- NaTlCeF6 [P-31c, trigonal]: r²SCAN E_f -3.3 eV per atom
- V15Rh [Pm-3m]: r²SCAN G 49.3 GPa, elastic modulus (E) 136 GPa, lateral contraction ratio ν 0.38, density 6.78 g/cm3, bulk modulus B 183 GPa, universal elastic anisotropy (AU) 0.77